First-principles data

DFT-HSE06 predicts that orthorhombic Ga2InN2As [Imm2] (biaxially strained by -1.5% in the (001) plane) has a density of states within about 0.2 eV of the Fermi level of 0.084 states/eV per atom, an energy relative to the unstrained cell of 3.252 meV/atom and a mean in-plane stress, positive in tension of -2.252 GPa. DFT (LDA) gives monoclinic Hg5Ir2 [C2/m] a density of states within about 0.2 eV of the Fermi level of 0.645 states/eV per atom. LDA (VWN) gives cubic ordered W0.375Mo0.625 [Im-3m] a density of states within about 0.2 eV of the Fermi level of 0.575 states/eV per atom. MS-B86bl gives RuCuAl2 [Fm-3m] a density of states within about 0.2 eV of the Fermi level of 0.389 states/eV per atom and a mean Fermi velocity of 7.059 10⁵ m/s. r2SCAN+rVV10 predicts that rhombohedral Mn3Te4 [R-3m] (remark: doubtful) has a density of states within about 0.2 eV of the Fermi level of 0.287 states/eV per atom and a spin polarisation near the Fermi level of 98.97 %. r2SCAN+rVV10 gives orthorhombic AlNiTa [Imma] (constrained to the TaAgAl lattice) a density of states within about 0.2 eV of the Fermi level of 1.029 states/eV per atom. DFT-HSE06 predicts that orthorhombic Al6NbTi [Cmmm] has a density of states within about 0.2 eV of the Fermi level of 0.235 states/eV per atom. DFT-r2SCAN gives δ-Al3Pd2 (biaxially strained by +2% in the (11-20) plane) a density of states within about 0.2 eV of the Fermi level of 0.221 states/eV per atom and a mean in-plane stress, positive in tension of 4.773 GPa. DFT-HSE06 predicts that orthorhombic PdSb2 [Pnnm] (under uniaxial strain of -1.2% in the [010] direction) has a density of states within about 0.2 eV of the Fermi level of 0.326 states/eV per atom, an energy relative to the unstrained cell of 1.638 meV/atom and a uniaxial stress, positive in tension of -2.013 GPa. DFT-HSE06 predicts that monoclinic AgFrF5 [C2/m] (biaxially strained by +2% in the (010) plane) has a density of states within about 0.2 eV of the Fermi level of 0.060 states/eV per atom. DFT (LDA) predicts that trigonal Pt2ZrS2Te4 [P3m1] (biaxially strained by +0.75% in the (0001) plane) has a density of states within about 0.2 eV of the Fermi level of 0.399 states/eV per atom, an energy relative to the unstrained cell of 1.180 meV/atom and a mean in-plane stress, positive in tension of 1.158 GPa. OFR2 gives PtPdNi2Si2 [P4mm] (+0.8% uniaxial strain along [001]) a density of states within about 0.2 eV of the Fermi level of 0.161 states/eV per atom, an energy relative to the unstrained cell of 0.597 meV/atom and a uniaxial stress, positive in tension of 2.066 GPa. r2SCAN+D3(BJ) gives black P (under uniaxial strain of -1.5% in the [100] direction) a density of states within about 0.2 eV of the Fermi level of 0.017 states/eV per atom, an energy relative to the unstrained cell of 2.610 meV/atom and a uniaxial stress, positive in tension of -2.902 GPa. rev-vdW-DF2 gives Pb2GeSn [Pmm2] a density of states within about 0.2 eV of the Fermi level of 0.265 states/eV per atom. BLYP gives hexagonal AlAgZr [P-6m2] (under uniaxial strain of -1.5% in the [0001] direction) a density of states within about 0.2 eV of the Fermi level of 0.736 states/eV per atom, a mean Fermi velocity of 3.360 10⁵ m/s, an energy relative to the unstrained cell of 0.829 meV/atom and a uniaxial stress, positive in tension of -1.123 GPa. OFR2 gives monoclinic ordered Ga0.8In0.2 [C2/m] a density of states within about 0.2 eV of the Fermi level of 0.316 states/eV per atom.